Simulation summary

Within r2SCAN+D3(BJ), SrMgCdAs2O8 in R3 (remark: doubtful: the cell and its end members may not have kept one structure) is found to have a mixing energy relative to SrMg2As2O8 and SrCd2As2O8 in the R-3 structure of 23.27 meV per atom.